Calculated properties

SnTi$_{3}$Y$_{4}$O$_{14}$ (R$\bar{3}$m); HSE06; electronic contribution to the dielectric constant: 4.56; RI: 2.14; birefringence δ: 0.051; below-bandgap Fresnel reflectance: 0.131; α$_{e}$: 34.1 Å³ per formula unit
Mg$_{2}$BaSb$_{2}$ (P$\bar{3}$m1); r²SCAN and r²SCAN+rVV10; electronic contribution to the dielectric constant: 8.78; ε$_{ionic}$: 5.50; RI: 2.96; birefringence δ: 0.020; below-bandgap Fresnel reflectance: 0.245; α$_{e}$: 27.7 Å³ per formula unit
Na3ScF6 (P21/c); HSE06; electronic contribution to the dielectric constant: 1.92; RI: 1.39; birefringence δ: 0.007; below-bandgap Fresnel reflectance: 0.026; α$_{e}$: 7.23 Å³ per formula unit; vs expt.: refractive index 1.368 (β, at 589 nm, in the basal plane)
Ge$_{5}$Te$_{4}$S (Imm2); r²SCAN and r²SCAN+rVV10 (remark: has imaginary modes); electronic contribution to the dielectric constant: 38.5; RI: 6.21; birefringence δ: 1.539; below-bandgap Fresnel reflectance: 0.522; α$_{e}$: 57.1 Å³ per formula unit; frequency of the highest polar LO mode: 229 cm⁻¹